DFT-HSE06 gives the (10-10) surface of Nb4W3Mo2 [P-3m1] (15.6 Å film) an electron work function of 3.92 eV.
DFT-r2SCAN gives a 2D slab of NiTeS [P3m1, no. 156] (2 layers thick) (remark: doubtful) an electron work function of 4.44 eV.
DFT-PBEsol gives the intermetallic ZrIn3(1 0 0) surface [I4/mmm, no. 139] (8.4 Å thick layer) an electron work function of 4.19 eV.
PBEsol+SOC gives the intermetallic CrRh4(1 1 0) surface [I4/m, no. 87] (4.2 Å thick layer) an electron work function of 4.65 eV.
HISS+SOC gives a (001)-oriented film of intermetallic SrNi2In2 (thickness ≈ 10 Å, indices referred to the ordered cell, Tl substituted for the outermost In) an electron work function of 4.08 eV.
DFT-r2SCAN gives the (1 0 0) facet of titanium vanadium nitride (TiVN) [P4/nmm, no. 129] (7.5 Å thick layer) an electron work function of 3.43 eV.
DFT-PBEsol predicts that the (001) surface of K2OsBr6 [C2/m] (11.9 Å film) has an electron work function of 5.15 eV.
DFT (LDA) predicts that the intermetallic AgCd(1 1 0) surface [Pm-3m, no. 221] (14.1 Å thick layer) (remark: doubtful: the cells may differ in a second way, such as a distortion that only some of them made, so their differences needn't come from the stated change) has an electron work function of 4.69 eV.
DFT-HSE06 predicts that the (10-10) surface of Pd6SnTe2 [P-62m] (6.4 Å film) has an electron work function of 4.57 eV.
r²SCAN+SOC predicts that the (0 0 1) facet of hafnium zinc carbide (Hf2ZnC) [Cmcm, no. 63] (6.7 Å thick layer) has an electron work function of 4.02 eV.
DFT-HSE06 gives a (100) film of HfZrTa2Si2 (about 8 Å thick, with V for the outermost Ta) an electron work function of 4.13 eV.
DFT-HSE06 predicts that a (100)-oriented film of yttrium telluride (YTe2) (approximately 11 Å thick) has an electron work function of 5.41 eV.
DFT (LDA) predicts that a sheet of TiS2 [P63mc] (2 layers) (remark: doubtful) has an electron work function of 5.99 eV.
HSE12s gives the (0 0 1) facet of zirconium titanium silicide (ZrTiSi) [I4/mmm, no. 139] (14.7 Å thick layer) an electron work function of 3.33 eV.
r²SCAN+rVV10 gives the (100) surface of CoNiGe [Pmc21] (9.4 Å film) an electron work function of 4.81 eV.
DFT-HSE06 gives a (100)-oriented film of calcium copper phosphide (CaCuP2) (thickness ≈ 10 Å, indices referred to the ordered cell, Sr substituted for the outermost Ca) an electron work function of 3.66 eV.